DFT results

Substitutional C on the As site in BaCaMgAsP (space group Cmc2$_1$) was studied in r²SCAN+rVV10 with HSE06 band edges, where its number of unpaired electrons per defect of charge +1 equals 2, its number of unpaired electrons per defect of charge 0 equals 1 and its number of unpaired electrons per defect of charge -1 equals 0.00. Within r²SCAN with HSE06 band edges, substitutional Si on the N site in Ba$_3$P$_6$O$_6$N$_8$ (space group P$\bar{3}$) (6g (0.02, 0.33, 0.4)) is found to have a number of unpaired electrons per defect of charge +3 of 0.00, a number of unpaired electrons per defect of charge +2 of 1, a number of unpaired electrons per defect of charge +1 of 0.00, a number of unpaired electrons per defect of charge 0 of 1 and a number of unpaired electrons per defect of charge -1 of 0.00. Substitutional Al on the Mg site in bridgmanite (magnesium metasilicate) (space group Pnma) was studied in r²SCAN with HSE06 band edges (remark: further charges may be stable), where its number of unpaired electrons per defect of charge +1 equals 0.00 and its number of unpaired electrons per defect of charge 0 equals 1. Substitutional Cl on the O site in tetragonal arsenic pentoxide (site 8b, x/a = 0.16, y/b = 0.26, z/c = 0.77) was studied in r²SCAN with HSE06 band edges, where its number of unpaired electrons per defect of charge +1 equals 0.00, its number of unpaired electrons per defect of charge 0 equals 1 and its number of unpaired electrons per defect of charge -1 equals 0.00. Within r²SCAN with HSE06 band edges, Na on Ca's site in Ca2(Se2O5)(SeO3) (space group P-1) (site 2i at 0.21 0.34 0.04) is found to have a number of unpaired electrons per defect of charge +1 of 0.00, a number of unpaired electrons per defect of charge 0 of 1 and a number of unpaired electrons per defect of charge -1 of 0.00. An interstitial Al atom in cubic yttrium oxide (space group Ia$\bar{3}$) was studied in r²SCAN with HSE06 band edges (remark: further charges may be stable), where its number of unpaired electrons per defect of charge +3 equals 0.00 and its number of unpaired electrons per defect of charge +2 equals 1. Substitutional Si on the Sb site in Ba$_4$Sb$_6$O$_{19}$ (space group I23) was studied in r²SCAN with HSE06 band edges (remark: further charges may be stable), where its number of unpaired electrons per defect of charge 0 equals 1 and its number of unpaired electrons per defect of charge -1 equals 0.00. A native O interstitial in lithium orthoantimonate (Li$_3$SbO$_4$) (space group P2/c) was studied in r²SCAN with HSE06 band edges (remark: further charges may be stable), where its number of unpaired electrons per defect of charge +1 equals 1, its number of unpaired electrons per defect of charge 0 equals 0.00 and its number of unpaired electrons per defect of charge -2 equals 0.00.